Calculated properties

| crystal | space group | method | average electron effective mass [m_0] |
|---|---|---|---|
| Li2CaNb2O7 | Cmcm | r2SCAN+rVV10 | 0.53 |